DFT results

Within EV93, HfNbNi2Si4 (space group P4mm) (remark: doubtful) is found to have a magnetization M of 0.10 μB/atom. Within HSE06, Fe5Pt4Pd (space group P4/mmm) is found to have a magnetization M of 1.84 μB/atom. The (100) surface of CaMnRuSi2 (space group I-4m2) (6.0 Å film) was studied in BEEF-vdW, where its magnetization M equals 0.64 μB/atom. Fe2Co2Ge (space group R-3m) was studied in r2SCAN, where its magnetization M equals 1.73 μB/atom.